Simulation summary

NiSi in Pnma, free-standing 1.11 nm thick (001) film, 16 atomic layers, both faces Si-terminated and cut 0.59 Å above the next Ni layer, with 5.9 N atoms/nm² adsorbed in an ordered layer on the top face by DFT (r2SCAN) -> vertical distance of nitrogen above the slab's uppermost atom 0.57 angstrom, shortest N–Si adsorbate–substrate distance 1.77 angstrom, shortest N–Ni adsorbate–substrate distance 2.09 angstrom